{"compound": "RuAl", "space_group": "Pm3̄m", "system": "[11̄1]-oriented step edge on the (110) face, unreconstructed, one layer high, from the vicinal (5 4 -1) surface with terraces 10.9 Å wide", "method": "RPBE on rescaled PBEsol geometries", "remark": "such dipoles came out smaller than the few measured ones", "step dipole per period along the edge (positive values lower the work function) [D]": 0.081}